Computed values

1. NbTaZr₂Ge₂ (Immm): r2SCAN lattice constant a 3.841 Å, lattice constant b 3.896 Å, lattice constant c 14.94 Å, density 8.934 g/cm³, mean distance to the nearest neighbour 2.774 Å, mean distance from Nb to its 8 nearest neighbours 2.766 Å
2. CoCrV₂ (P4/mmm): PBEsol+SOC magnetic moment 0.2 μB per atom
3. RhPd3Te6 (R3), In substituting for Pd (site 2 of 3), 1 in 12: optB88-vdW (remark: doubtful: it includes the strain energy of another functional's geometry) substitution energy 0.5 eV
4. cubic palladium diselenide, Ca_{Pd} center, 1/8 substitution: PBEsol (remark: doubtful) substitution energy -1.9 eV
5. CoSn₂ (cobalt distannide) (I4/mcm), Bi_{Co} center, 1/8 substitution: HSE06 substitution energy 2.9 eV
6. InAl6Sb7 (R3m), neutral Sb vacancy (site 1 of 7), 42-atom cell: LDA (remark: doubtful) net spin moment of the cell 0.313 μB, largest spin moment on one atom 0.080 μB
7. HgS (mercury sulfide) (Pnma): HSE06+D3(BJ) (remark: doubtful: it includes the strain energy of another functional's geometry) formation energy -0.3 eV per atom; vs experiment: HgS (α (cinnabar), P3121): formation enthalpy = -58.2 kJ/mol (298 K)
8. Nb₂ScB₆ (P6/mmm): PET-MAD-S 1.6 (machine-learned potential) elastic constant C44 218.4 GPa, Poisson's ratio (Hill average) 0.140, longitudinal speed of sound in a polycrystal 8.813 km/s, transverse speed of sound in a polycrystal 5.701 km/s, elastic Debye temperature 881.2 K